DFT results

Q: What does r2SCAN meta-GGA give for CoZr2P2 in P63/mmc, No. 194?
A: The unsigned quadrupole coupling constant (QCC) of Co is 98.8 MHz and the Co NQR frequency ν_NQR (highest line) is 21.1 MHz.

Task: estimate the r2SCAN+rVV10 result for C7H6N2 in P21, No. 4.
Answer: density of states effective mass for electrons 3.9 m_e, N_C (300 K) 1.9e+20 cm⁻³, CB1–CB2 separation 0.08 eV, hole effective mass m_h* 8.0 m_e, hole density-of-states effective mass 15 m_e and effective density of states for holes at T = 300 K 1.5e+21 cm⁻³

Task: estimate the r2SCAN meta-GGA result for ordered SrGe0.5Si0.5 in Amm2, No. 38.
Answer: absorptive part of the interband relative permittivity at 0.5 eV 11, absorptive part of the interband relative permittivity at 0.75 eV 11, absorptive part of the interband relative permittivity at 1 eV 11, absorptive part of the interband relative permittivity at 1.25 eV 5.1, absorptive part of the interband relative permittivity at 1.5 eV 5.1 and absorptive part of the interband relative permittivity at 2 eV 7.8

Task: estimate the r2SCAN shifted to the HSE06 gap result for K3TbP2O8 in P21/m, No. 11.
Answer: refractive index for 589 nm light polarised at an angle of 21° to the a-axis 1.65, refractive index along the b axis at 589 nm 1.65 and refractive index at 589 nm at 21° to the c axis 1.66

Task: estimate the r2SCAN meta-GGA result for Zn4AuIr2 in Cmmm, No. 65.
Answer: volume-normalized absorption cross section of a small nanosphere in water (400–700 nm) 21 μm²/μm³ and volume-normalized absorption cross section of a small nanosphere in water (700–1350 nm) 5.7 μm²/μm³

Q: What does r2SCAN meta-GGA give for Rh3Tl2LiF12 in R-3m, No. 166?
A: The formation enthalpy is -2.01 eV/atom.

Q: What does r2SCAN meta-GGA give for Sn2ZnF6 in P21/c, No. 14?
A: The elastic stiffness constant C11 is 34.1 GPa, the elastic stiffness constant C12 is 9.2 GPa, the elastic stiffness constant C13 is 5.3 GPa, the elastic stiffness constant C22 is 18.4 GPa, the elastic stiffness constant C23 is 8.0 GPa and the elastic stiffness constant C33 is 14.1 GPa.

Q: What does r2SCAN+rVV10 give for LiTl3Sb2Se6 in C2/m?
A: The average Bader volume of Li is 4.0 Å^3, the average Bader volume of Tl is 26.8 Å^3, the average Bader volume of Sb is 21.5 Å^3 and the average Bader volume of Se is 30.5 Å^3.

Q: What does r2SCAN+rVV10 give for SrNaAs in P-62m, No. 189?
A: The linear pressure coefficient of E_g is 95.0 meV/GPa, the calculated volume deformation potential of the band gap a_V is -3.67 eV, the calculated change in the smallest direct energy gap per unit volumetric strain is -3.67 eV and the hydrostatic bulk modulus is 38.6 GPa.

Q: What does r2SCAN meta-GGA give for Zr2O3 in Pnma, No. 62?
A: The calculated min. direct gap is 0.49 eV.

Task: estimate the r2SCAN meta-GGA result for Ta5Mo3 in C2/m.
Answer: average Bader volume of Ta 16.6 Å^3 and average Bader volume of Mo 17.6 Å^3

Q: What does r2SCAN meta-GGA give for Pt2Pd3Fe2 in Cmmm, No. 65?
A: The density of states at the Fermi energy including spin-orbit interaction is 0.66 per eV per atom.

Q: What does r2SCAN meta-GGA give for Pt8Co2Fe in C2/m, No. 12?
A: The formation enthalpy is -0.17 eV/atom.

Task: estimate the r2SCAN meta-GGA result for Hf3Zr3CrBi2 in P-62m.
Answer: volume magnetization μ_0M 0.15 T and spin polarization at E_F 20 %

Task: estimate the r2SCAN meta-GGA result for GaPt2BaGe in I4mm, No. 107.
Answer: plasma frequency 5.07 eV, root-mean-square Fermi velocity 6.77 ×10⁵ m/s, product of electrical resistivity ρ and carrier mean free path λ 14.0 ×10⁻¹⁶ Ω m², lowest plasma frequency ω_p 4.11 eV, max. plasma freq. 5.49 eV and resistivity scaling figure of merit ρλ for the best axis 11.6 ×10⁻¹⁶ Ω m²

Task: estimate the r2SCAN meta-GGA result for NiZrGe2 in P4/nmm, No. 129.
Answer: bulk modulus K 132 GPa

Q: What does r2SCAN meta-GGA give for Ga3IrRh2Zr3 in P-62m, No. 189?
A: The formation enthalpy is -0.89 eV/atom.

Q: What does r2SCAN + SOC give for CdCaF4 in P4/mmm, No. 123?
A: The VB spin splitting is 0.00 meV, the spin-splitting coefficient α_VB is 0.00 eV Å, the CB spin splitting is 0.00 meV and the conduction band spin splitting parameter α_c is 0.00 eV Å.

Task: estimate the r2SCAN meta-GGA result for AuAg6Ba12 in R-3, No. 148.
Answer: average net Bader charge per Ba atom 1.00 e, average net Bader charge per Ag atom -1.68 e and average net Bader charge per Au atom -1.87 e

Q: What does r2SCAN meta-GGA give for Zr3NiPd3As4 in Pm?
A: The formation enthalpy is -0.91 eV/atom.

Task: estimate the r2SCAN+rVV10 shifted to the HSE06 gap result for Ba3InP3 in Pnma.
Answer: calculated absorption edge offset above E_g 0.34 eV, direct-transition absorption onset at α = 10 × 10⁴ cm⁻¹ 2.39 eV, linear absorption coefficient (direct transitions, 589 nm) 7.4 per μm and ideal solar cell efficiency for a 0.5 μm thick absorber with direct absorption only 22.8 %

Q: What does r2SCAN meta-GGA give for Zn3Pt2Zr2 in C2/m, No. 12?
A: The elastic stiffness constant C46 is -1.4 GPa.

Task: estimate the r2SCAN meta-GGA result for Zn2AuNi in P4/mmm, No. 123.
Answer: density of states at the Fermi energy including spin-orbit interaction 0.39 per eV per atom

Q: What does r2SCAN meta-GGA give for Sn3Sr2O8 in C2/m, No. 12?
A: The 5s-projected electron count per Sn site in the occupied bands is 0.7, the band center ε_5s − E_VBM of occupied Sn states is -5.70 eV, the 5p-projected electron count per Sn site in the occupied bands is 0.9, the band center ε_5p − E_VBM of occupied Sn states is -3.14 eV, the 2p-projected electron count per O site in the occupied bands is 5.1 and the band center ε_2p − E_VBM of occupied O states is -1.64 eV.